DFT results

## SiO$_{2}$ on 4H-SiC(0001) and (000-1), Si atom (bonded to 1 O at 1.66 Å and 2 C at 1.88 Å; 1.8 Å from the defect's centre; 0.9 Å into the 4H-SiC from the interface at the Si face (0001) of 4H-SiC) at a C vacancy (charge 0; 1.3 Å into the 4H-SiC from the interface at the Si face (0001) of 4H-SiC) in a stack
HSE06 ΔSCF results
remark: atoms' shifts narrowly missed their lab check; one small model of the interface; atoms move off their sites; the frozen core made Si's shifts 12% too large in test molecules
ΔE$_{B}$(Si 2p) relative to the mean E$_{B}$ inside the 4H-SiC without the defect: 0.41 eV